Calculated properties

We ran HSE06 on a substitutional Mn impurity at the Ge site in ordered Ge₀.₂₅Si₀.₇₅ [P4̄m2] (ordered alloy) (remark: less sure for a partly filled d or f shell; this method missed its lab check) and found that its (0/−1) acceptor level above the valence band is 0.54 eV and its (0/−1) acceptor level below the conduction band is 0.39 eV.